Formula & Space group & Theory & Result \\
\hline
Au$_{4}$Hg$_{2}$Pb & R$\bar{3}$m & r2SCAN & calculated density 15.19 g cm⁻³; decomposition energy (negative if stable) 61 meV atom⁻¹; E$_{coh}$ 2.47 eV per atom; N(E$_{F}$) 0.38 per eV per atom \\
Zr$_{5}$Os & C2/m & r2SCAN+rVV10 & calculated density 8.51 g cm⁻³; decomposition energy (negative if stable) 39 meV atom⁻¹; E$_{coh}$ 6.58 eV per atom; N(E$_{F}$) 1.16 per eV per atom \\
Zr3Sn & Cmcm & r2SCAN & calculated density 7.29 g cm⁻³; decomposition energy (negative if stable) 25 meV atom⁻¹; E$_{coh}$ 5.48 eV per atom; N(E$_{F}$) 0.69 per eV per atom \\
CsNb(PO$_{4}$)$_{2}$ & P2$_{1}$/m & r2SCAN & calculated density 3.35 g cm⁻³; decomposition energy (negative if stable) 15 meV atom⁻¹; E$_{coh}$ 5.65 eV per atom \\
CsRb2K2F5 & Immm & r2SCAN+rVV10 & calculated density 3.70 g cm⁻³; decomposition energy (negative if stable) 23 meV atom⁻¹; E$_{coh}$ 3.79 eV per atom \\
NaLiCu2O4 & P-1 & r2SCAN & calculated density 4.42 g cm⁻³; decomposition energy (negative if stable) 35 meV atom⁻¹ \\
CaTl2In & P4/mmm & PBEsol & calculated density 8.88 g cm⁻³; N(E$_{F}$) 0.51 per eV per atom \\
ordered Cs$_{0.5}$Na$_{0.5}$P & P2$_{1}$2$_{1}$2$_{1}$ & r2SCAN+rVV10 & calculated density 3.17 g cm⁻³; decomposition energy (negative if stable) 66 meV atom⁻¹; E$_{coh}$ 2.75 eV per atom \\
K$_{2}$CuSb & Cmcm & r2SCAN & calculated density 3.37 g cm⁻³; decomposition energy (negative if stable) 15 meV atom⁻¹; E$_{coh}$ 2.45 eV per atom \\
Sr$_{2}$PtAgP$_{2}$ & Pmma & r2SCAN+rVV10 & calculated density 6.69 g cm⁻³; decomposition energy (negative if stable) 24 meV atom⁻¹; E$_{coh}$ 4.42 eV per atom; N(E$_{F}$) 0.16 per eV per atom \\
CsRb$_2$Li$_3$Sb$_2$ & R$\bar{3}$m & r2SCAN & calculated density 3.16 g cm⁻³; decomposition energy (negative if stable) 27 meV atom⁻¹; E$_{coh}$ 2.13 eV per atom \\
Y3Sc3RuTe2 & P-62m & PBE & calculated density 5.67 g cm⁻³; decomposition energy (negative if stable) -24 meV atom⁻¹; E$_{coh}$ 4.85 eV per atom; N(E$_{F}$) 1.12 per eV per atom \\